Computed values

PBE+D3(BJ) predicts that a neutral Se interstitial in trigonal Se in P3221 (27-atom cell) has a max. displacement of host atoms of 0.995 Å.
DFT-r2SCAN gives neutral interstitial Mg (Mg_i) in La2MgIn9 in P-3m1 (36 atoms per supercell) a max. displacement of host atoms of 0.489 Å.
DFT-PBE gives neutral interstitial Sn (Sn_i) in Pt2CdSn in P-6m2 (32 atoms per supercell) a max. displacement of host atoms of 2.404 Å.
PBE+D3(BJ) gives a neutral O interstitial in alpha-Bi2SeO5 in Aem2 (32-atom cell) a max. displacement of host atoms of 0.499 Å.